HSE06 gives an Ag dopant on a Zn site (AgZn) in zinc blende ZnS [No. 216] (energetically preferred configuration in each charge state) (remark: not checked against measurements) a minimum principal component of the elastic dipole tensor for q = 0 (positive = expansive) of 0.5 eV, a second-largest principal component of the elastic dipole tensor for charge state 0 (positive if the defect expands the lattice) of 4.2 eV and a largest eigenvalue of the defect force-dipole tensor at charge 0 (positive when the defect expands the lattice) of 4.2 eV.
DD-r2SCAN predicts that an Y dopant on an Al site complexed with a N interstitial (Y_Al–N_i) in wurtzite aluminium nitride [No. 186] (energetically preferred configuration in each charge state) (remark: not checked against measurements) has an algebraically smallest eigenvalue of Pij, the elastic dipole tensor, in the +1 charge state with EF at the valence-band edge (positive if the crystal expands) of 26.3 eV, a second-largest principal value of the elastic dipole tensor Pij at q = +1 with the Fermi level at the valence band edge (positive sign for expansion) of 29.1 eV and a highest principal component of the elastic dipole tensor, P_max (charge state +1, Fermi level at the valence band maximum, positive for expansion of the host) of 39.6 eV.
HSE06 gives an Ag dopant on a Zn site complexed with a Li dopant on a Zn site (AgZn–LiZn) in zincite (zinc monoxide) (energetically preferred configuration in each charge state) (remark: not checked against measurements) a minimum principal component of the elastic dipole tensor for q = 0 (positive = expansive) of 1.7 eV, a second-largest principal component of the elastic dipole tensor for charge state 0 (positive if the defect expands the lattice) of 2.8 eV and a largest eigenvalue of the defect force-dipole tensor at charge 0 (positive when the defect expands the lattice) of 6.5 eV.
r2SCAN gives a Sr dopant on a Zr site complexed with a Ta dopant on a Zr site (SrZr–TaZr) in monoclinic zirconium(IV) oxide [No. 14] (energetically preferred configuration in each charge state) (remark: not checked against measurements) an algebraically smallest eigenvalue of Pij, the elastic dipole tensor, in the -1 charge state with EF at the valence-band edge (positive if the crystal expands) of 5.3 eV, a second-largest principal value of the elastic dipole tensor Pij at q = -1 with the Fermi level at the valence band edge (positive sign for expansion) of 10.8 eV and a highest principal component of the elastic dipole tensor, P_max (charge state -1, Fermi level at the valence band maximum, positive for expansion of the host) of 16.3 eV.
DD-r2SCAN gives a selenium–zinc divacancy (VSe–VZn) in zinc blende ZnSe [No. 216] (energetically preferred configuration in each charge state) (remark: not checked against measurements) an algebraically smallest eigenvalue of Pij, the elastic dipole tensor, in the +1 charge state with EF at the valence-band edge (positive if the crystal expands) of 0.8 eV, a second-largest principal value of the elastic dipole tensor Pij at q = +1 with the Fermi level at the valence band edge (positive sign for expansion) of 3.4 eV and a highest principal component of the elastic dipole tensor, P_max (charge state +1, Fermi level at the valence band maximum, positive for expansion of the host) of 4.8 eV.
HSE06 gives Zn on In's site next to interstitial F in bixbyite In2O3 [Ia-3] (in its lowest form at each charge) (remark: the pair may not be bound; not checked against measurements) an algebraically smallest eigenvalue of Pij, the elastic dipole tensor, in the -2 charge state with EF at the valence-band edge (positive if the crystal expands) of 2.2 eV, a second-largest principal value of the elastic dipole tensor Pij at q = -2 with the Fermi level at the valence band edge (positive sign for expansion) of 5.6 eV and a highest principal component of the elastic dipole tensor, P_max (charge state -2, Fermi level at the valence band maximum, positive for expansion of the host) of 6.8 eV.
HSE06 gives a Fe dopant on a Ga site complexed with an O dopant on a N site (FeGa–ON) in wurtzite gallium mononitride [No. 186] (energetically preferred configuration in each charge state) (remark: not checked against measurements) an algebraically smallest eigenvalue of Pij, the elastic dipole tensor, in the +1 charge state with EF at the valence-band edge (positive if the crystal expands) of -0.6 eV, a second-largest principal value of the elastic dipole tensor Pij at q = +1 with the Fermi level at the valence band edge (positive sign for expansion) of 2.8 eV and a highest principal component of the elastic dipole tensor, P_max (charge state +1, Fermi level at the valence band maximum, positive for expansion of the host) of 3.8 eV.
DD-r2SCAN predicts that an Al dopant on a Si site complexed with a P dopant on a Si site (AlSi–PSi) in hafnon (hafnium(IV) silicate) (energetically preferred configuration in each charge state) (remark: not checked against measurements) has a minimum principal component of the elastic dipole tensor for q = 0 (positive = expansive) of 3.6 eV, a second-largest principal component of the elastic dipole tensor for charge state 0 (positive if the defect expands the lattice) of 3.6 eV and a largest eigenvalue of the defect force-dipole tensor at charge 0 (positive when the defect expands the lattice) of 6.4 eV.
r2SCAN gives a Sc dopant on a Hf site complexed with an O-site vacancy (ScHf–VO) in ferroelectric orthorhombic hafnium(IV) oxide (energetically preferred configuration in each charge state) (remark: not checked against measurements) an algebraically smallest eigenvalue of Pij, the elastic dipole tensor, in the +1 charge state with EF at the valence-band edge (positive if the crystal expands) of -5.2 eV, a second-largest principal value of the elastic dipole tensor Pij at q = +1 with the Fermi level at the valence band edge (positive sign for expansion) of 2.1 eV and a highest principal component of the elastic dipole tensor, P_max (charge state +1, Fermi level at the valence band maximum, positive for expansion of the host) of 4.5 eV.
r2SCAN predicts that an interstitial Pt atom (Pt_i) in CuAu-I ordered InGaAs2 (ordered alloy, at the energy minimum of the migration path) (remark: a rival form or path lies close; not checked against measurements) has a minimum principal component of the elastic dipole tensor for q = 0 (positive = expansive) of 6.1 eV, a second-largest principal component of the elastic dipole tensor for charge state 0 (positive if the defect expands the lattice) of 7.5 eV and a largest eigenvalue of the defect force-dipole tensor at charge 0 (positive when the defect expands the lattice) of 10.0 eV.
HSE06 gives Sc on Si's site next to a vacancy of C in 4H-SiC [P63mc] (in its lowest form at each charge) (remark: not checked against measurements) an algebraically smallest eigenvalue of Pij, the elastic dipole tensor, in the +1 charge state with EF at the valence-band edge (positive if the crystal expands) of 0.3 eV, a second-largest principal value of the elastic dipole tensor Pij at q = +1 with the Fermi level at the valence band edge (positive sign for expansion) of 7.9 eV and a highest principal component of the elastic dipole tensor, P_max (charge state +1, Fermi level at the valence band maximum, positive for expansion of the host) of 13.7 eV.
r2SCAN gives a Ca dopant on an Al site complexed with an interstitial H atom (Ca_Al–H_i) in alpha-aluminum(III) oxide [No. 167] (energetically preferred configuration in each charge state) (remark: the supercell may bias an open shell's anisotropy; not checked against measurements) an algebraically smallest eigenvalue of Pij, the elastic dipole tensor, in the +2 charge state with EF at the valence-band edge (positive if the crystal expands) of 16.8 eV, a second-largest principal value of the elastic dipole tensor Pij at q = +2 with the Fermi level at the valence band edge (positive sign for expansion) of 23.8 eV and a highest principal component of the elastic dipole tensor, P_max (charge state +2, Fermi level at the valence band maximum, positive for expansion of the host) of 38.8 eV.
HSE06 predicts that a N dopant on an O site complexed with an interstitial H atom (N_O–H_i) in alpha-quartz germanium(IV) oxide [No. 152] (energetically preferred configuration in each charge state) (remark: the supercell may bias an open shell's anisotropy; not checked against measurements) has an algebraically smallest eigenvalue of Pij, the elastic dipole tensor, in the +1 charge state with EF at the valence-band edge (positive if the crystal expands) of -1.6 eV, a second-largest principal value of the elastic dipole tensor Pij at q = +1 with the Fermi level at the valence band edge (positive sign for expansion) of 1.1 eV and a highest principal component of the elastic dipole tensor, P_max (charge state +1, Fermi level at the valence band maximum, positive for expansion of the host) of 2.2 eV.
r2SCAN predicts that a S dopant on a P site complexed with a P-site vacancy (SP–VP) in zinc blende indium monophosphide [No. 216] (in the lowest-energy configuration along its migration path) (remark: the pair may not be bound; this method missed its lab check) has an algebraically smallest eigenvalue of Pij, the elastic dipole tensor, in the +2 charge state with EF at the valence-band edge (positive if the crystal expands) of -6.5 eV, a second-largest principal value of the elastic dipole tensor Pij at q = +2 with the Fermi level at the valence band edge (positive sign for expansion) of -0.1 eV and a highest principal component of the elastic dipole tensor, P_max (charge state +2, Fermi level at the valence band maximum, positive for expansion of the host) of 2.1 eV.
HSE06 predicts that a Li dopant on a Ga site complexed with a Ti dopant on a Ga site (LiGa–TiGa) in β-gallium sesquioxide (energetically preferred configuration in each charge state) (remark: not checked against measurements) has an algebraically smallest eigenvalue of Pij, the elastic dipole tensor, in the -1 charge state with EF at the valence-band edge (positive if the crystal expands) of 3.9 eV, a second-largest principal value of the elastic dipole tensor Pij at q = -1 with the Fermi level at the valence band edge (positive sign for expansion) of 4.3 eV and a highest principal component of the elastic dipole tensor, P_max (charge state -1, Fermi level at the valence band maximum, positive for expansion of the host) of 4.6 eV.
DD-r2SCAN predicts that a Nb dopant on a Sn site (NbSn) in rutile tin(IV) oxide (energetically preferred configuration in each charge state) (remark: not checked against measurements) has an algebraically smallest eigenvalue of Pij, the elastic dipole tensor, in the +1 charge state with EF at the valence-band edge (positive if the crystal expands) of -5.1 eV, a second-largest principal value of the elastic dipole tensor Pij at q = +1 with the Fermi level at the valence band edge (positive sign for expansion) of -3.7 eV and a highest principal component of the elastic dipole tensor, P_max (charge state +1, Fermi level at the valence band maximum, positive for expansion of the host) of -0.5 eV.